Calculated properties

formula; symmetry; system; theory; remark; result
tetragonal HfGeZrTiO8; I-4; -; SCAN; -; formation energy -3.25 eV per atom
P-AuBr; -; two-dimensional crystal, 4L; r²SCAN+D3(BJ); doubtful; hole mass (harmonic mean over directions) 0.498 m_e
ScB12; Fm-3m; (001) surface, 7.4 Å film; PW91; -; density of states within about 0.2 eV of the Fermi level 0.242 states/eV per atom
monoclinic Sc4InAlGa2N8; P2/m; -; r²SCAN; -; volume 10.8 Å³ per atom
tetragonal Bi2TaNb3Ge4Sb2; I4mm; -; PET-OMat-S (machine-learned potential); -; "transverse speed of sound in a polycrystal 2.649 km/s; elastic Debye temperature 322.0 K"
monoclinic ordered Zr0.6Ti0.4C (010); C2/m; d_slab = 6.9 Å; PBE; -; "mean distance to the nearest neighbour 2.213 Å; distance between the film's outermost nuclei 4.576 Å; shortest distance between two atoms 2.112 Å"
scheelite LaNbO4 (001); -; d_slab = 5.8 Å; PBEsol; -; surface energy 0.70 J/m²
HfTiSi2; Pmn21; Zr substituting for Hf, 25% Zr; r²SCAN; -; density of states within about 0.4 eV of the Fermi level 0.322 states/eV per atom